AuAg3Se3 (space group P-1) by r2SCAN meta-GGA → states at Fermi level with spin-orbit coupling 0.44 per eV per atom
SnRuLa (space group Pnma) by r2SCAN meta-GGA → energy of formation -0.58 eV/atom
ordered La2BiTe0.5Se0.5 (space group P2/m) by r2SCAN+rVV10 → permittivity at 633 nm (ε1) 8.2, permittivity at 633 nm (ε2) 6.1
Au3V (space group P4/mmm) by r2SCAN meta-GGA → mean Bader charge (V) 1.17 e, mean Bader charge (Au) -0.39 e
RbMgAuTe2 (space group Cmme) by r2SCAN+rVV10 shifted to the HSE06 gap → refractive index at 589 nm (along a) 2.50, refractive index at 589 nm (along b) 2.62, refractive index at 589 nm (along c) 2.63
La2Pt2SbP (space group P3m1) by r2SCAN meta-GGA → energy of formation -1.39 eV/atom
Co3TeO8 (space group P1) by HSE06 hybrid DFT → calculated least direct gap 1.35 eV, calculated band gap with spin-orbit coupling 1.22 eV
Co8ZrMg3 (space group R3m) by r2SCAN meta-GGA → site moments (Zr) -0.42 μB